Calculated properties

Compound  System  Theory  Remark  C_Q (e²qQ/h) of ¹⁷O [MHz]  Electric field gradient asymmetry parameter
reduced-density amorphous InGaZnO₄ (ρ = 5.24 g cm⁻³)  O atom (bonded to 1 In, 1 Ga and 1 Zn at 1.84 to 2.13 Å), melt-quench model no. 4, without defects  DFT (r2SCAN)  such values missed their lab check; a learned potential made the glass  4.10  0.55